Computed values

Compound  Symmetry  System  measured  Method  Workfunction [eV]
CaBi  P4/mmm  (110) slab, slab thickness = 10.5 Å  -  DFT (LDA)  3.6
Mg₂Pd₃As₂  C2/m  (010) slab, slab thickness = 9.2 Å  -  DFT (r2SCAN)  4.4
Au₂SiTe₄  I-42m  (101) slab, slab thickness = 15.6 Å  -  DFT (PBEsol)  4.9
BaAl2Si2  I4/mmm  (101) surface, 4.0 Å film  -  DFT (PBEsol)  4.6
CoSi  Pnma  (100) surface, 7.9 Å film  CoSi (P213): work function 4.87 eV (polycrystal)  rMS-RPBEl  4.8
MnP-type NiGe  -  (010) slab, slab thickness = 6.9 Å  -  DFT (r2SCAN)  4.6
Ti₄Pd₄Au₃  I4/mmm  (001) slab, slab thickness = 15.7 Å  -  GAM  4.7
TiRuRhZn  F-43m  (110) surface, 8.5 Å film  -  DFT (LDA)  4.6